[r²SCAN] hexagonal gallium(III) sulfide (space group P61), at T = 600 K: median MFP of heat-carrying phonons = 71 nm, thermal-conductivity-weighted median phonon group velocity = 2.4 km s⁻¹, τ_median of heat-conducting phonons = 20 ps
[r²SCAN] hexagonal BaHfO9Si3 (space group P-6c2), at T = 300 K: median MFP of heat-carrying phonons = 41 nm, thermal-conductivity-weighted median phonon group velocity = 2.9 km s⁻¹, τ_median of heat-conducting phonons = 11 ps
[r2SCAN+rVV10] PbVO3Cl (space group Pnma), at 300 K: median MFP of heat-carrying phonons = 3.6 nm, thermal-conductivity-weighted median phonon group velocity = 2.5 km s⁻¹, τ_median of heat-conducting phonons = 1.1 ps
[r²SCAN] orthorhombic Nd2O5Ti (space group Pnma), at T = 600 K: median MFP of heat-carrying phonons = 21 nm, thermal-conductivity-weighted median phonon group velocity = 3.0 km s⁻¹, τ_median of heat-conducting phonons = 7.1 ps
[r²SCAN] monoclinic C7Y4 (space group P21/c), at T = 600 K: median MFP of heat-carrying phonons = 18 nm, thermal-conductivity-weighted median phonon group velocity = 3.0 km s⁻¹, τ_median of heat-conducting phonons = 5.8 ps
[r²SCAN] trigonal La6MnS14Sn2 (space group P3), at T = 600 K: median MFP of heat-carrying phonons = 22 nm, thermal-conductivity-weighted median phonon group velocity = 2.5 km s⁻¹, τ_median of heat-conducting phonons = 6.7 ps
[r2SCAN+rVV10] WMoTeSeS2 (space group P3m1), at 300 K: median MFP of heat-carrying phonons = 180 nm, thermal-conductivity-weighted median phonon group velocity = 2.7 km s⁻¹, τ_median of heat-conducting phonons = 41 ps
[r²SCAN] orthorhombic FePS (space group Pmn21), at T = 600 K: median MFP of heat-carrying phonons = 21 nm, thermal-conductivity-weighted median phonon group velocity = 3.9 km s⁻¹, τ_median of heat-conducting phonons = 5.7 ps
[r²SCAN] tetragonal Au2Nb3 (space group I4/mmm), at T = 300 K: median MFP of heat-carrying phonons = 24 nm, thermal-conductivity-weighted median phonon group velocity = 1.8 km s⁻¹, τ_median of heat-conducting phonons = 13 ps
[r2SCAN+rVV10] tetragonal CuGa5Te8 (space group P-42m), at T = 600 K: median MFP of heat-carrying phonons = 36 nm, thermal-conductivity-weighted median phonon group velocity = 1.7 km s⁻¹, τ_median of heat-conducting phonons = 20 ps
[r2SCAN+rVV10] tetragonal Rb4SiTe4 (space group P42/nmc), at T = 300 K: median MFP of heat-carrying phonons = 12 nm, thermal-conductivity-weighted median phonon group velocity = 1.2 km s⁻¹, τ_median of heat-conducting phonons = 8.2 ps
[r²SCAN] monoclinic KYW2O8 (potassium yttrium tungstate) (space group C2/c), at T = 300 K: median MFP of heat-carrying phonons = 14 nm, thermal-conductivity-weighted median phonon group velocity = 2.4 km s⁻¹, τ_median of heat-conducting phonons = 6.1 ps
[r2SCAN+U+rVV10] MnSn2(BO3)2 (space group C2/m), at 300 K: median MFP of heat-carrying phonons = 25 nm, thermal-conductivity-weighted median phonon group velocity = 2.0 km s⁻¹, τ_median of heat-conducting phonons = 12 ps
[r²SCAN] SmBi2O4Cl (space group P4/mmm), at 600 K: median MFP of heat-carrying phonons = 11 nm, thermal-conductivity-weighted median phonon group velocity = 2.2 km s⁻¹, τ_median of heat-conducting phonons = 5.8 ps
[r2SCAN+rVV10] monoclinic Cd2Mg2Se3Te (space group C2), at T = 300 K: median MFP of heat-carrying phonons = 130 nm, thermal-conductivity-weighted median phonon group velocity = 1.9 km s⁻¹, τ_median of heat-conducting phonons = 59 ps
[r2SCAN+U] SrZnCoF6 (space group P-31c), at 300 K: median MFP of heat-carrying phonons = 16 nm, thermal-conductivity-weighted median phonon group velocity = 2.5 km s⁻¹, τ_median of heat-conducting phonons = 5.7 ps